First-principles data

Q: What does r²SCAN+U give for Li2FeO3 (Immm)?
A: The density is 3.91 g/cc, the formation energy ΔE_cp relative to the most competing phases is 36 meV atom⁻¹ and the electronic DOS g(E_F) is 0.10 per eV per atom.

Q: What does r²SCAN give for AgCd(NO2)3 (C2)?
A: The calculated band gap is 1.85 eV.

Q: What does r²SCAN, of the electrons alone, at long wavelengths give for NaMgPO4 (P2_1/c)?
A: The linear birefringence is 0.006 and the index of refraction is 1.482.

Task: estimate the r²SCAN result for SrIF (Pnma).
Answer: formation enthalpy -3.10 eV per atom